| Formula | Symmetry | System | Theory | Volume [Å³ per atom] |
|---|---|---|---|---|
| TiPt2S3Se3 | P3m1 | ε_biax = -4.5% in the (0001) plane | rVV10 | 20.6 |